First-principles data

cubic GaSb in F-43m, #216, substitutional Zr on the Ga sublattice at an anti-phase boundary on (110), net charge +1, measured from its energy on the bulk site by PBEsol on rescaled r2SCAN geometries (VASP) (remark: not checked against measurements) => E_seg (1.0 Å from the fault midplane, coordinated by 1 Ga + 3 Sb) 0.463 eV, segregation energy at a site with 4 antimony neighbours, 3.3 Å from the fault centre -0.028 eV
surface dissociation step CH₃CH₂CH₂CH₃* + * → CH₃CH₂CH₂CH₂* + H* on Al/Sc-terminated Al₃Sc(111) by RPBE//rev-vdW-DF2 => transition-state energy referenced to the vapour-phase reactant 1.76 eV
CH₂NH₂* → CHNH₂* + H* on Mo(110) by RPBE//rev-vdW-DF2 (remark: not checked against measurements) => ΔE of reaction with adsorbates at infinite separation -0.28 eV
bare monoclinic ZrO2(-111), reaction HfCl3* → HfCl2* + Cl* (further dissociation; following HfCl4 → HfCl3* + Cl*; the grafted Hf is bonded to two O of the surface), 1.33 nm² cell by transition-state theory on ωB97M-V//r2SCAN+rVV10 (remark: not checked against measurements) => log10 of k in 1/s for the activated step at a temperature of 100 °C 2.3, log10 of k in 1/s for the activated step at a temperature of 200 °C 4.5, log10 of k in 1/s for the activated step at a temperature of 300 °C 5.9, log10 of k in 1/s for the activated step at a temperature of 400 °C 6.9
a-InGaZnO₄, Ga atom (bonded to 4 O; 3.11 Å from the defect) at an O vacancy (charge +2; the missing O was bonded to 2 Ga and 1 Zn; nearest metals Ga at 2.3 Å, Zn at 2.4 Å, Ga at 2.4 Å, Ga at 3.1 Å and In at 3.5 Å) by LAK on r2SCAN geometries (remark: such values missed their lab check; a learned potential made the glass; the sign means little, as η is near 1) => ⁷¹Ga NMR quadrupolar coupling parameter C_Q -15.3 MHz
SiO₂ (amorphous, 4.1 surface OH per nm²), O atom (bonded to C and Hf, and to Si of the surface) of intact adsorbed Hf(OMe)4, θ = 0.69 nm⁻² by r2SCAN ΔSCF on r2SCAN+rVV10 geometries (remark: not checked against measurements; one small patch, and a learned potential made the glass; the surface is metastable, as it has a lower form) => O 1s core-electron binding energy shift (ΔCEBE) relative to O bonded to both C and Hf in gas-phase tetramethoxyhafnium 1.13 eV, initial-state part of the O 1s shift (relative to O bonded to C and Hf in gaseous Hf(OMe)4) 1.78 eV, final-state (screening) part of the O 1s shift (relative to O bonded to C and Hf in gaseous Hf(OMe)4) -0.65 eV
tetragonal AlTi in P4/mmm, #123, freestanding nanowire (growth direction [110], diameter 0.47 nm), indices of the four-atom cell, 3 atoms per repeat, as Al2Ti by PBEsol on rescaled r2SCAN geometries (remark: the relaxation wasn't fully converged) => max. site magnetic moment 1.17 μ_B, minimum local magnetic moment (negative if antiparallel to the largest) 0.03 μ_B, sum of local magnetic moments per 3-atom cell 1.23 μ_B
HCl-adsorbed aminated monoclinic HfO₂(001) (7.6 HCl/nm² on a surface with 3.8 bridging NH₂/nm² and 3.8 bridging OH/nm²), cell area 1.05 nm² by r2SCAN+rVV10 (remark: a rebuilt layer, which a real surface needn't reach; the starting surface has a lower form) => ⟨q_Bader⟩, added H, CN_N = 1 0.46 e, d(H-N), mean for added H bonded to 1 N 1.029 Å
electron-induced dipolar dissociation of gaseous BFCl₂ into Cl⁻ and BFCl⁺ by r2SCAN-D4//ωB97X-D3(BJ) (remark: not checked against measurements) => thermodynamic energy threshold E_thr at 0 K 9.49 eV
wurtzite GaN in P6₃mc, #186, Sn-H pair (Sn_{Ga}–Hᵢ), Cs geometry, charge q = 0 by PBEsol at r2SCAN's lattice => H-Sn bond distance at the defect in the 72-site cell with one k-point 1.837 Å
HBr(ads) on surface-fluorinated α-phase Al₂O₃(0001) with 15.3 bridging F per 100 Å², 0.73 intact molecules per nm² by r2SCAN+rVV10 => adsorbate net charge from Bader analysis 0.01 e, adsorbate-induced shift of the vacuum level 0.23 eV
OH⁻ formation from TaO(OH)₂ by gas-phase DEA with loss of neutral TaO(OH) by PBE0-D3(BJ)//ωB97X-D3(BJ) (remark: not checked against measurements) => thermodynamic energy threshold E_thr at 0 K 3.91 eV
gas-phase ion-pair formation e⁻ + InMe2(SiH3) → InMe(SiH3)⁺ + CH3⁻ + e⁻ by ωB97M-V//ωB97X-D3(BJ) (remark: not checked against measurements) => thermodynamic energy threshold E_thr at 0 K 8.53 eV
orthorhombic TiSi in Pnma, #62, 0.2 atomic percent excess titanium by r2SCAN + transition-state theory with r2SCAN vibrations (remark: this method missed its lab check on diffusion in compounds; leaves out a mechanism that could be faster; a lower path may exist) => Arrhenius activation energy of the c-axis mass-transport diffusion coefficient of complete formula units (not a tracer coefficient) at 300 °C 3.60 eV, log10[Df.u. (cm² s⁻¹)] for net mass transport, not tracer diffusion, at 100 °C, ∥ c -50.9, log10[Df.u. (cm² s⁻¹)] for net mass transport, not tracer diffusion, at 300 °C, ∥ c -33.9, log10[Df.u. (cm² s⁻¹)] for net mass transport, not tracer diffusion, at 400 °C, ∥ c -29.2, pre-exponential factor of the net-transport (non-tracer) diffusion coefficient of whole formula units along the c axis 0.006 cm²/s, activation volume of the effective mass-transport diffusion coefficient of complete formula units, non-tracer, ∥ c 0.99 atomic volumes
dimerized Si(100) (2×1) fully covered by OH/H pairs, one per dimer, with the OH groups in line along one side of the row, C atom (in C5H2F6O2; bonded to O and 2 C, and to Si of the surface) of reacted hexafluoroacetylacetone (enol) (inserted into a surface Si-Si bond), θ = 0.85 nm⁻² by r2SCAN+rVV10 (remark: other products may be lower) => bond length d(C-O) 1.43 Å, d_min(C–C) 1.51 Å, longest C-C bond distance 1.54 Å, C–Si bond length to the surface 1.97 Å, height z (z = 0 at the top heavy atom of the adsorbate-free surface) 0.1 Å
CF₄* → CF₃* + F* on Ir(211) by r2SCAN+rVV10//rev-vdW-DF2 (remark: not checked against measurements) => ΔE of reaction with adsorbates at infinite separation -1.15 eV
In-Ga-Zn oxide (amorphous, 1:4:1 metal atomic ratio), O atom (of those within 4 Å) whose 1s level changes most at an O vacancy (charge 0) by LAK on r2SCAN geometries (remark: such values missed their lab check; a learned potential made the glass; some sites include a lasting rearrangement of the glass) => mean absolute nuclear quadrupole coupling constant C_Q of oxygen-17 across 8 sites 4.62 MHz, ¹⁷O NMR quadrupolar coupling magnitude abs(C_Q), lowest of 8 sites 2.50 MHz, maximum magnitude of the ¹⁷O quadrupolar coupling constant C_Q over 8 sites 6.75 MHz, 1σ width of the distribution of oxygen-17 quadrupolar coupling (C_Q) magnitudes over 8 sites 1.29 MHz
F-loss channel forming NiO⁻ in DEA to gaseous NiOF by CCSD(T)//ωB97X-D3(BJ) (remark: not checked against measurements; some of this molecule's thresholds have a large triples correction; a ground state's spin is unsure) => thermodynamic energy threshold E_thr at 0 K 3.14 eV
bare TiN(100), N atom (bonded to 2 C and Zr, and to Ti of the surface; one of 3 alike) of intact adsorbed Zr(NMe2)4, coverage 0.86 per nm² by r2SCAN ΔSCF on r2SCAN+rVV10 geometries (remark: not checked against measurements) => initial-state part of the N 1s shift (relative to N bonded to 2 C and Zr in gaseous Zr(NMe2)4, after adding the adsorbate-free surface's work function) 0.82 eV
P-doped SiGe (F-43m, 6.25% of Si sites substituted, 1.5×10²¹ cm⁻³), ordered alloy, periodically repeated neutral dopants, lattice constants fixed at the undoped r2SCAN values, no SOC by LAK on r2SCAN geometries (remark: not checked against measurements) => penetration of the Fermi level into the rigid conduction band of the undoped host filled with as many electrons 0.348 eV, rigid-band DOS at EF of the host at the same n-type carrier concentration 7e+21 per eV per cm³
abstraction reaction SiHCl₃ + CH₃ → SiCl₃ + CH₄ in the gas phase by PW6B95-D3(BJ)//ωB97X-D3(BJ) => enthalpy change from reactants to products at 298 K -63.2 kJ mol⁻¹
unsupported 5-cation-layer Hf₀.₅Zr₀.₅O₂ (011) slab cleaved from the centrosymmetric orthorhombic Pbcn phase, indexing cell: 4.9 × 5.7 × 5.2 Å, cation order: alternating Hf/Zr planes, adsorbates: none by r2SCAN+rVV10 (remark: not checked against measurements; it may have no barrier to the lower form; only metastable) => distance between cation planes 1 and 2, counting from the side with the higher vacuum potential 1.778 Å, distance between cation planes 2 and 3, counting from the side with the higher vacuum potential 1.921 Å, distance between cation planes 3 and 4, counting from the side with the higher vacuum potential 1.965 Å, distance between cation planes 4 and 5, counting from the side with the higher vacuum potential 1.740 Å
the gas-phase ligand exchange SiH3N(CH3)2 + AlI3 → SiH2IN(CH3)2 + AlHI2 by r2SCAN-D4//ωB97X-D3(BJ) (remark: not checked against measurements; the saddle lies below the separated products) => enthalpic barrier at 298 K from infinitely separated reactants along the singlet reaction path 16.8 kJ mol⁻¹
interstitial tungsten atom inside an isolated WS₂ monolayer (2H polytype) with both in-plane lattice constants reduced by 2% by HSE06 (remark: the same atoms are lower as another defect; not checked against measurements) => binding energy of the free neutral atom to the sheet (positive if bound) 1.13 eV
the aqueous reaction HCl + Sc(OH)2(NHSc(OH)2(H2O))(H2O) → Sc(OH)2(NH2)(H2O) + ScCl(OH)2(H2O), undissociated molecules at 1 mol/L in pure water, no explicit solvent by DLPNO-CCSD(T)/CBS//B3LYP-D4 plus ωB97M-V/SMD solvation (remark: checked against only a few measurements) => Gibbs free energy of reaction at 25 °C -119.0 kJ mol⁻¹
CC(O)CHCO on the (211) surface of rhodium by r2SCAN+rVV10//rev-vdW-DF2 (remark: the same calculation in rev-vdW-DF2 missed its lab check; the slab's lower magnetic state isn't used) => formation energy w.r.t. CH₄(g) + H₂O(g) + H₂(g) 5.23 eV
O vacancy with added F near the interface of orthorhombic Hf0.5Zr0.5O2(100) on amorphous SiO2, d = 0.3 Å from interface 1, in the o-Hf₀.₅Zr₀.₅O₂ region by HSE06 (remark: one site in one model) => M_tot (spin) for charge state 0 1 μ_B, shortest bond length of the F atom, to Si, charge state 0 1.663 Å, IAO-based partial atomic charge on F at total charge 0 -0.48 e, largest atomic Hirshfeld spin population, on Zr, charge state 0 0.69 μ_B
gas-phase dissociation PH2(NHMe) → PH(NHMe) + H by CCSD(T)//ωB97X-D3(BJ) (remark: not checked against measurements) => BDE at 0 K 3.20 eV
gas-phase dissociative electron attachment e⁻ + TeH(OMe) → Te(OMe) + H⁻ by B2GP-PLYP-D3(BJ)//ωB97X-D3(BJ) (remark: not checked against measurements) => thermodynamic energy threshold E_thr at 0 K 2.01 eV
anatase TiO₂ supercell of 8 formula units with 1 Ti replaced by In and 1 H added interstitially, minimum-energy configuration among those examined, no residual stress, sp. gr. Cm by HSE06 on r2SCAN+rVV10 geometries (remark: not checked against measurements) => calculated VBM–CBM gap 3.7 eV
Cl-loss channel forming MoCl₂Br₂⁻ in DEA to gaseous MoCl₃Br₂ by ωB97M-V//ωB97X-D3(BJ) (remark: not checked against measurements) => thermodynamic energy threshold E_thr at 0 K -1.33 eV
gaseous AlMe2(NMe3), name: dimethyl(trimethylamine)aluminium by binary-encounter-Bethe (BEB) theory on Hartree-Fock orbitals with an ωB97M-V threshold (remark: not checked against measurements) => ionization rate constant Kiz for Maxwellian electrons at Te = 2 eV 2.6e-15 m³/s, ionization rate constant Kiz for Maxwellian electrons at Te = 3 eV 1e-14 m³/s, ionization rate constant Kiz for Maxwellian electrons at Te = 5 eV 4e-14 m³/s, ionization rate constant Kiz for Maxwellian electrons at Te = 10 eV 1.6e-13 m³/s